First-principles data

r²SCAN run on Cu4MnSn (F-43m) finished: E_f = -0.04 eV atom⁻¹
G0W0 with spin-orbit coupling run on O4SnZr (Cmmm) finished: theoretical VBM–CBM gap = 4.37 eV
r²SCAN+U run on BaNi2O15Sc8 (Cmc21) finished: E_f = -3.45 eV atom⁻¹
HSE06, of the electrons alone, at long wavelengths run on O4SnTi (P-421m) finished: n_max − n_min = 0.114, refractive index (RI) = 2.199
r²SCAN run on α-niobium oxide phosphate finished: K0 = 61 GPa
PBEsol run on Li3CaGa2 (Cmcm) finished: K0 = 31 GPa
r²SCAN run on Li6Mg3Tl (P21/m) finished: current spin polarisation (positive for majority spin) = 0.00 %, lowest plasma frequency ωp along any direction = 4.63 eV, ħω_p (largest principal component) = 5.88 eV, ρλ figure of merit = 14.7 10⁻¹⁶ Ω m², product of bulk resistivity and mean free path along the most favourable axis = 11.4 10⁻¹⁶ Ω m², ρ0λ along the worst transport axis = 18.6 10⁻¹⁶ Ω m²
r²SCAN run on FeSbTi (F-43m) finished: net magnetic moment μ = 0.33 μ_B/atom
Meep, on r²SCAN with the gap of HSE06 run on V2F7 (Imma) finished: extinction ratio of the wire grid at 365 nm = 1.3 dB, wire-grid polarizer transmittance at 365 nm = 83 %
perturbation theory (r²SCAN) run on Ag2MgGeS4 (Pc), temperature: 900, bands: hse06, carriers: electrons, doping: 19 finished: ε∞ (AMSET input) = 5.6
PBEsol run on AlN2Zr4 (Cmcm) finished: intrinsic resistivity at 300 K = 35.7 μΩ cm
r²SCAN run on Mn3GaVSe8 (R3m) finished: elastic shear modulus = 20 GPa, Young's modulus = 54 GPa